Simulation summary

RPBE//rev-vdW-DF2 gives the elementary step cyclo[CCCH₂CHCHCHCH₂CH]* + O* -> cyclo[CCCH₂CHCHCCH₂CH]* + OH* on the Rh(211) surface (remark: not checked against measurements) a reaction energy with each species adsorbed separately of 0.63 eV.
rev-vdW-DF2 gives the reaction Ru(Me-amd)2* → Ru(CH3NC(CH2)NCH3)(Me-amd)* + H* on Ru(10-11) (Me-amd: N,N'-dimethylacetamidinate) (remark: this method puts whole depositions too far uphill) a reaction energy with each species adsorbed separately of -0.45 eV.
RPBE//rev-vdW-DF2 predicts that C2(ads) → 2 C(ads) on Mo(321) (remark: not checked against measurements) has a reaction energy with each species adsorbed separately of 0.36 eV.
RPBE//r2SCAN+rVV10 gives the etch step *WF4 + *F → WF5(g) (the W is an adatom, and takes F from the terrace) on W(110) with 3.5 F per nm² on its terrace (1.13 nm² cell) (remark: not checked against measurements; the reference surface isn't in its lowest form; the surface rearranged as it relaxed) an E_rxn to the adsorbed product state of 0.63 eV and a reaction energy, final state the adsorbed product in its most stable form found of 0.59 eV.
HSE06-D3(BJ)//r2SCAN+rVV10 gives the reaction O-H* + SiMe(NMe2)3 → O-SiMe(NMe2)2* + HNMe2 (SiMe(NMe2)3 = tris(dimethylamino)(methyl)silane) on amorphous HfO2 with 6.7 OH per nm² (1.19 nm² cell) (remark: not checked against measurements; one patch of a glass that a learned potential made) a reaction energy before product desorption, relative to the separated reactants of -1.85 eV, a ΔE_r for non-interacting reactants going to non-interacting products of -1.23 eV, a ΔE_r for non-interacting reactants going to non-interacting products, with the surface annealed of -1.37 eV and an E_des of the gaseous product of 0.61 eV.
ωB97M-V//r2SCAN+rVV10 gives the ligand transfer O* + Htfac → O-H* + tfac* (tfac = trifluoroacetylacetonate), which hands tfac to a top Si atom (originally bonded to 4 O) on amorphous SiO₂ bearing 1.4 free OH groups per nm² (1.45 nm² supercell) (remark: not checked against measurements; one patch of a glass that a learned potential made; other bonds change too; the site is in a strained three-membered ring; the surface is metastable, as it has a lower form) a reaction energy ΔE_r from the isolated reactants to the product of -1.47 eV.